Simulation summary

Formula & Space group & Case & experimental value & Theory & Result \\
\hline
Al6Pt5 & Immm, No. 71 & - & - & TM & average DOS within approximately ±0.4 eV of the Fermi level 0.314 states/eV per atom \\
NpSn3 & Pm-3m & - & ordered moment 0.28 μB (for Np) & HISS & average DOS within approximately ±0.4 eV of the Fermi level 0.442 states/eV per atom; maximum site-projected spin moment 3.924 Bohr magnetons \\
Co5MoRuW & P1, No. 1 & - & - & PBEsol & average DOS within approximately ±0.4 eV of the Fermi level 0.900 states/eV per atom; energy difference ΔE with respect to the Amm2 ordered configuration -0.010 meV/atom \\
Ta6Zr6PdPt3 & R3 & on the lattice of Ta6Nb6PdPt3 & - & OFR2 & average DOS within approximately ±0.4 eV of the Fermi level 0.658 states/eV per atom \\
Ga2MnO8Sb & Cmmm, No. 65 & - & - & r2SCAN+rVV10 & average DOS within approximately ±0.4 eV of the Fermi level 0.264 states/eV per atom; spin polarisation in the vicinity of the Fermi level 73.71 %; maximum site-projected spin moment 2.430 Bohr magnetons \\
As3Mn4Ru8Sb & Pm-3m, No. 221 & - & - & PBEsol & average DOS within approximately ±0.4 eV of the Fermi level 0.608 states/eV per atom; spin polarisation in the vicinity of the Fermi level 75.61 %; maximum site-projected spin moment 3.393 Bohr magnetons \\
HfSe5Te5W4 & P3m1, No. 156 & - & - & SCAN+rVV10 & average DOS within approximately ±0.4 eV of the Fermi level 0.469 states/eV per atom \\
Br2Ca3Fe2O5 & I4/mmm, No. 139 & on the lattice of Ca3Fe2O5Cl2 & - & PBEsol & average DOS within approximately ±0.4 eV of the Fermi level 0.426 states/eV per atom; spin polarisation in the vicinity of the Fermi level -48.23 %; maximum site-projected spin moment 2.658 Bohr magnetons \\